First-principles data

Formula & Theory & Remark & Jump rate per path in the next-easiest direction after the easiest at 25 °C [s⁻¹] & Jump rate per path in the next-easiest direction after the easiest at 100 °C [s⁻¹] & Jump rate per path in the next-easiest direction after the easiest at 250 °C [s⁻¹] & Jump rate per path in the next-easiest direction after the easiest at 400 °C [s⁻¹] \\
\hline
individual Mg atom on the (110) surface of Al & transition-state theory on r2SCAN+rVV10 & this method missed its lab check on barriers & 0.96 & 350 & 280000 & 1.2e+07 \\